WTeMo₂O₁₂ [P4, No. 75], (100) biaxial strain, ε = -2.25%
functional: r2SCAN meta-GGA
elastic strain energy: 14.14 meV per atom
mean in-plane stress (negative in compression): -8.084 GPa

ordered Sn₀.₂Si₀.₈C [P3m1, No. 156], (112̄0) biaxial strain, ε = +1.5%
functional: MACE-MPA-0+D3(BJ) (machine-learned potential)
elastic strain energy: 7.016 meV per atom
mean in-plane stress (negative in compression): 6.460 GPa

WMoS₂Se₂ [Pm, No. 6], (001) biaxial strain, ε = +2%
functional: DFT-LDA
remark: doubtful: it includes the strain energy of another functional's geometry
elastic strain energy: 22.67 meV per atom

LiFePO4 [Pnma], +1.6% biaxial strain in the (100) plane, other dimensions held
functional: PET-OMat-S (machine-learned potential)
remark: not the ground state
elastic strain energy: 3.359 meV per atom
mean in-plane stress (negative in compression): 3.020 GPa

La₄PbSb₂ [I4̄2d, No. 122], (001) biaxial strain, ε = +2.4%
functional: SevenNet-0 (machine-learned potential)
elastic strain energy: 9.520 meV per atom
mean in-plane stress (negative in compression): 1.824 GPa

CaMgF₄ [Cmmm, No. 65], [100] axis strained by +3.6%, remaining dimensions unchanged
functional: DFT (PBE)
elastic strain energy: 7.527 meV per atom
axial stress under uniaxial loading (tensile positive): 5.272 GPa

cubic zinc selenide, +2% (001) biaxial strain, out-of-plane dimension fixed
functional: RPBE
elastic strain energy: 6.524 meV per atom
mean in-plane stress (negative in compression): 1.986 GPa

GST124 (GeSb₂Te₄) [R3m, No. 160], sheared by +3.6% between the [11̄00] and [112̄0] axes
functional: DFT-LDA
elastic strain energy: 3.997 meV per atom
shear stress component: 1.172 GPa

GaAlPSb [R3m], +1.5% biaxial strain in the (10-10) plane
functional: PET-OMat-S (machine-learned potential)
elastic strain energy: 4.030 meV per atom
mean in-plane stress (negative in compression): 1.699 GPa

lanthanum tantalate (LaTaO₄) [I4̄m2, No. 119], -0.5% [110] uniaxial strain
functional: optB88-vdW
elastic strain energy: 0.115 meV per atom
axial stress under uniaxial loading (tensile positive): -0.451 GPa

InGaPSb [P3m1], +2.4% biaxial strain in the (0001) plane, other dimensions held
functional: DFT-LDA
elastic strain energy: 13.76 meV per atom
mean in-plane stress (negative in compression): 3.305 GPa

ordered Ge₀.₁₂₅Si₀.₈₇₅ [R3m, No. 160], (0001) biaxial strain, ε = +0.8%
functional: PET-OMat-S (machine-learned potential)
elastic strain energy: 1.666 meV per atom
mean in-plane stress (negative in compression): 1.591 GPa